DFT results

## α-potassium hydrogen difluoride in No. 140
r2SCAN results
3p orbital population per K atom (occupied states): 6.0
K 3p-band center vs. VBM (occupied states): -9.03 eV
1s orbital population per H atom (occupied states): 0.3
H 1s-band center vs. VBM (occupied states): -4.55 eV
2p orbital population per F atom (occupied states): 5.7
F 2p-band center vs. VBM (occupied states): -0.83 eV

## monoclinic AuZn11In in No. 12
r2SCAN results
calculated bandgap energy: 0.0 eV

## monoclinic Ag3TcBr2F6 in No. 12
r2SCAN results
shortest Tc–F bond length: 1.90 Å
shortest Ag–F bond length: 2.54 Å
shortest Ag–Br bond length: 2.56 Å

## Zr2AuB2 in Cmmm
r2SCAN results
Re(ε) at 633 nm: 2.1
imaginary relative permittivity (2nk) at 633 nm: 11